the decomposition of SiFI2* into SiI2* and F* over the Mo/Si-terminated (110) facet of MoSi2 in its tetragonal phase was studied in optB88-vdW//rev-vdW-DF2 (remark: the same calculation in rev-vdW-DF2 missed its lab check), where its activation barrier from the adsorbed reactant equals 1.40 eV.
Within LAK on r²SCAN geometries, an O atom (bonded to 2 Ga and 1 Zn at 1.83 to 1.93 Å) in amorphous In-Ga-Zn-O (In:Ga:Zn = 1:3:2) (defect-free, quenched sample 6) (remark: such values missed their lab check; a learned potential made the glass) is found to have a quadrupole coupling C_Q of ¹⁷O of 4.98 MHz.
adsorbed Cl atom on MnP-structured RhSi(011) (setting b < a < c) with Si termination and a precoverage of 20.2 Rh per nm² (1.58 nm² cell) was studied in r²SCAN+rVV10//rev-vdW-DF2 (remark: the same calculation in rev-vdW-DF2 missed its lab check on clean surfaces), where its adsorption energy (negative if bound) equals -4.09 eV and its change in adsorption energy from the clean surface (positive if weaker) equals -0.36 eV.
An O atom (bonded to 1 In, 1 Ga and 2 Zn; 3.07 Å from the defect) at interstitial H (charge -1; as H on metal; nearest metals In at 1.7 Å, Ga at 2.6 Å, In at 2.7 Å, Ga at 2.8 Å and Zn at 2.8 Å) in amorphous In-Ga-Zn-O (In:Ga:Zn = 1:4:1) was studied in r2SCAN (remark: such values missed their lab check; a learned potential made the glass; usually not the lowest form at this charge), where its quadrupole coupling C_Q of ¹⁷O equals 3.46 MHz and its field-gradient asymmetry η equals 0.58.
Ti migration by the vacancy mechanism in zinc-blende AlAs (F-43m) (path: the lowest for long-range travel, on Al's site, paired with a vacancy of Al, charge -2) was studied in r2SCAN (remark: not checked against measurements), where its migration barrier at a hydrostatic volume change of -1.5% equals 1.660 eV, its migration barrier at a hydrostatic volume change of +1.5% equals 1.708 eV, its migration barrier at -2% biaxial strain in the (001) plane in the most favourable orientation equals 1.505 eV, its migration barrier at -1% strain under uniaxial stress along [110] in the most favourable orientation equals 1.636 eV and its migration barrier at +1% strain under uniaxial stress along [110] in the most favourable orientation equals 1.670 eV.
The band of the N-H stretch of weakly hydrogen-bonded NH bonded to Ru and Si (one mode per cell) at the reacting site after the step N-H* + Ru(EtCp)(dmpd) → N-Ru(EtCp)* + Hdmpd (dmpd = 2,4-dimethylpentadienyl) on β-Si3N4(0001) surface terminated with 6.0 NH2 and 6.0 NH per nm² (1.5 nm² cell) was studied in r²SCAN+rVV10 (remark: not checked against measurements; the product may have lower forms), where its infrared intensity (per cell, field normal to the surface) equals 2.8 km/mol.
a single Zr adatom at a B step (with a triangular microfacet) of Zr(0001) was studied in transition-state theory on RPBE with PBEsol's prefactor (remark: the same calculation in r2SCAN+rVV10 missed its lab check on barriers; the program warned about an electronic state; the slab's magnetism may be an artefact), where its rate per path of hopping along the step's foot (25 °C) equals 1.8e+08 s⁻¹, its rate per path of hopping along the step's foot (100 °C) equals 1.1e+09 s⁻¹, its rate per path of hopping along the step's foot (250 °C) equals 9.7e+09 s⁻¹ and its rate per path of hopping along the step's foot (400 °C) equals 3.1e+10 s⁻¹.
the reaction SiCH3* → CH3* + Si* on Co/Si-terminated CoSi(100) precovered with 6.8 N per nm² (1.17 nm² cell) was studied in r²SCAN+rVV10//rev-vdW-DF2 (remark: the same calculation in rev-vdW-DF2 missed its lab check on clean surfaces' barriers; the layer has a lower arrangement that the search missed; the surface itself rearranges; counts from the reactant's rearranged layer; may include a further rebuilding of the surface; the slab's lower magnetic state isn't used), where its energy of the transition state less that on the clean surface, both relative to the gas equals 0.05 eV.
diffusion of the interstitial B along the coincidence interface of Al3Sc(111) with Ti-terminated TiN(111) (matched at 1:4 surface cells, rotated by 0°, TiN strained by -3.4% and -3.4%) was studied in r2SCAN (remark: this method missed its lab check; an idealized interface), where its segregation energy from the same defect in bulk Al3Sc (negative if bound) equals -0.46 eV.
A free-standing 1.48 nm thick (110) film of OsAl (Pm-3m) (7 atomic layers) was studied in PBEsol on rescaled r²SCAN geometries, where its density of states at the Fermi level equals 0.828 states/(eV atom).
the reaction Si3H8* → SiH3SiHSiH3* + H* on Si-terminated IrSi(011) (axes b < a < c) precovered with 4.4 PF3 per nm² (1.57 nm² cell) was studied in harmonic transition-state theory on rev-vdW-DF2 (remark: this method missed its lab check on clean surfaces' barriers), where its log10 of the forward rate constant in s⁻¹ (200 °C) equals -2.6, its log10 of the forward rate constant in s⁻¹ (300 °C) equals -0.4, its log10 of the forward rate constant in s⁻¹ (400 °C) equals 1.1 and its log10 of the reaction probability per collision from the gas (300 °C, if the layer doesn't block it) equals -14.0.
the TiSi2(111) surface reaction Ti(CH3)Cl3* → Ti(CH2)Cl3* + H* (C54 structure, Si-terminated slab, 17.6 at./nm² of preadsorbed Ti) (1.36 nm² cell) was studied in optB88-vdW//rev-vdW-DF2 (remark: the same calculation in rev-vdW-DF2 missed its lab check on clean surfaces' barriers; the program warned about an electronic state), where its energy of the transition state relative to the gas-phase reactant equals -5.06 eV.